Calculated properties

Crystal; Method; Remark; Elastic constant C11 [GPa]; Elastic constant C12 [GPa]; Elastic constant C44 [GPa]
beta-titanium; GFN1-xTB (tight binding); doubtful: the cell is unstable against strain in DFT; 106.8; 150.7; 93.13